{"formula": "InGaZnO₄ in a low-density amorphous state at 5.53 g/cm³", "case": "O atom (bonded to 1 In, 1 Ga and 1 Zn; 3.30 Å from the defect) at an O vacancy holding one H (charge -1; as H on metal; the missing O was bonded to 2 In and 1 Zn; nearest metals Zn at 1.7 Å, In at 1.7 Å, In at 2.3 Å, Zn at 3.2 Å and In at 3.3 Å)", "xc": "LAK on r2SCAN geometries", "remark": "such values missed their lab check; a learned potential made the glass; metals trap two of the electrons, and in HSE06 such forms are almost never as stable as charge +1", "¹⁷O quadrupole coupling constant (C_Q) [MHz]": 3.73}